Simulation summary

crystal; system; functional; remark; result
wz-CdSe (P6_3mc) with 2.78% Br substitution on the Se sublattice, 4.9×10²⁰ cm⁻³; regular array of uncharged dopant atoms, r2SCAN+rVV10-optimized cell of the undoped host, spin-orbit effects omitted; LAK on r²SCAN geometries; the same calculation in HSE06 missed its lab check; "rise of the absorption edge (undoped host with as many electrons in rigid bands) 1.159 eV; optical effective mass (undoped host with as many electrons in rigid bands) 0.337 m_e; unscreened plasma energy (undoped host with as many electrons in rigid bands) 1.41 eV"
wurtzite CdSe (P63mc) with In on 6.25% of the Cd sites (1.1×10²¹ cm⁻³); periodic array of neutral dopants, at the undoped r2SCAN+rVV10 lattice, no spin-orbit coupling; HSE06 on r²SCAN geometries; this method missed its lab check; "rise of the absorption edge (undoped host with as many electrons in rigid bands) 1.606 eV; optical effective mass (undoped host with as many electrons in rigid bands) 0.443 m_e; unscreened plasma energy (undoped host with as many electrons in rigid bands) 1.85 eV"
MgZnO2 (Pmc21) with Ga on 6.25% of the Mg sites (1.3×10²¹ cm⁻³); ordered alloy, periodic array of neutral dopants, at the undoped r2SCAN lattice, no spin-orbit coupling; TASK on r²SCAN geometries; the same calculation in HSE06 missed its lab check; "rise of the absorption edge (undoped host with as many electrons in rigid bands) 1.032 eV; optical effective mass (undoped host with as many electrons in rigid bands) 0.515 m_e; unscreened plasma energy (undoped host with as many electrons in rigid bands) 1.88 eV"
bulk InSb (F-43m) in which 3.12% of the antimony sites are occupied by carbon (impurity density 4.5×10²⁰ cm⁻³); regular array of uncharged dopant atoms, r2SCAN+rVV10-optimized cell of the undoped host, spin-orbit effects omitted; TASK on r²SCAN geometries; the same calculation in HSE06 missed its lab check; "rise of the absorption edge (undoped host with as many holes in rigid bands) 0.407 eV; optical effective mass (undoped host with as many holes in rigid bands) 0.362 m_e; unscreened plasma energy (undoped host with as many holes in rigid bands) 1.31 eV"
Hg-doped GaAs (F-43m, 6.25% of Ga sites substituted, 1.4×10²¹ cm⁻³); periodically repeated neutral dopants, lattice constants fixed at the undoped r2SCAN values, no SOC; TASK on r²SCAN geometries; the same calculation in HSE06 missed its lab check; rise of the absorption edge 0.422 eV
GaAlAs2 (P-4m2) with Be on 3.12% of the Ga sites (3.4×10²⁰ cm⁻³); ordered alloy, periodic array of neutral dopants, at the undoped r2SCAN lattice, no spin-orbit coupling; LAK on r²SCAN geometries; the same calculation in HSE06 missed its lab check; "rise of the absorption edge (undoped host with as many holes in rigid bands) 0.153 eV; optical effective mass (undoped host with as many holes in rigid bands) 0.483 m_e; unscreened plasma energy (undoped host with as many holes in rigid bands) 0.988 eV"
Zn2SnO4 (P4122) with Zr on 3.12% of the Zn sites (7.7×10²⁰ cm⁻³); periodic array of neutral dopants, site beside 6 O, at the undoped r2SCAN lattice, site symmetry 2, no spin-orbit coupling; DFT (r2SCAN); "the same calculation in HSE06 missed its lab check; another form is close in energy, and other methods may prefer it"; "rise of the absorption edge (undoped host with as many electrons in rigid bands) 1.375 eV; optical effective mass (undoped host with as many electrons in rigid bands) 0.471 m_e; unscreened plasma energy (undoped host with as many electrons in rigid bands) 2.13 eV"